Calculated properties

[r2SCAN] CaYCuSe2S (Cmcm): volume per atom = 22.1 Å³ per atom
[PBEsol + SOC] LaIrGe (#109): median phonon energy weighted by contribution to the resistivity at 77 K = 7.7 meV
[r2SCAN] LaAg₂O₄ (#15): upper limit of the phonon spectrum = 580 cm-1, frequency of the uppermost LO branch as q → 0 = 575 cm-1, average phonon frequency ⟨ω⟩ = 284 cm-1, Debye temperature from the mean phonon frequency = 546 K, maximum phonon gap width Δω_max = 17 cm-1, zero-point vibrational energy (ZPVE) = 52.9 meV/atom
[HSE06 + SOC] anti-K2NiF4-type Ba₄Sb₂O: intrinsic carrier concentration at 600 K = 1.9e+15 cm⁻³, intrinsic carrier concentration at 900 K = 8.7e+16 cm⁻³
[r2SCAN] Ca4Al6O13 (I-43m): per-axis rms displacement of Ca atoms from equilibrium at 0 K = 0.050 Å, per-axis rms displacement of Al atoms from equilibrium at 0 K = 0.045 Å, per-axis rms displacement of O atoms from equilibrium at 0 K = 0.060 Å
[r2SCAN] BaSrHfZrO₆ (#216) (remark: has imaginary modes): largest imaginary phonon frequency = -131 cm-1, upper limit of the phonon spectrum = 836 cm-1
[r2SCAN] antiperovskite Ca₃SnO, for T = 600 K: 50% quantile of the κ_L-weighted phonon frequency distribution = 83 cm-1, 90% quantile of the κ_L-weighted phonon frequency distribution = 213 cm-1
[r2SCAN] LaPtSi₂ (#63): temperature coefficient of resistivity at 300 K = 0.38 % per K, electrical resistivity at 77 K = 2.6 μΩ·cm, resistivity of a 8 nm nanowire along the most favorable of the three axes at 300 K = 31 μΩ·cm, current-weighted electron mean free path at 300 K = 9.4 nm, Drude scattering time τ at 300 K = 12 fs, electronic contribution to the thermal conductivity at 300 K (Wiedemann–Franz law) = 38 W/(m K)